cadmium monosulfide (CdS) in P42/mnm; r2SCAN+rVV10; average Bader volume of Cd: 21.2 Å³; average Bader volume of S: 31.4 Å³
Co4In in I4/m; r2SCAN meta-GGA; absorptive part of the interband relative permittivity at 0.5 eV: 35; absorptive part of the interband relative permittivity at 0.75 eV: 30; absorptive part of the interband relative permittivity at 1 eV: 26; absorptive part of the interband relative permittivity at 1.25 eV: 24; absorptive part of the interband relative permittivity at 1.5 eV: 20; absorptive part of the interband relative permittivity at 2 eV: 17